We ran r2SCAN+rVV10 on ScCuKSe3 (P21/m) and found that its permittivity at 633 nm (ε1) is 4.6 and its permittivity at 633 nm (ε2) is 2.0.

We ran r2SCAN+rVV10 on PaSrRb2Te4 (P2/m) and found that its energy above hull is 1 meV/atom, its cohesive energy is 4.02 eV/atom, its density is 5.21 g/cm³ and its formation energy with spin-orbit coupling is -1.449 eV/atom.

We ran r2SCAN+rVV10 on ScNiBaSe3 (P-1) and found that its volume is 25 Å³/atom.

When TaW3 (R-3m) is calculated with r²SCAN, the reflectance (450 nm) is 53 %, the reflectance (550 nm) is 55 %, the reflectance (633 nm) is 60 % and the reflectance (650 nm) is 60 %.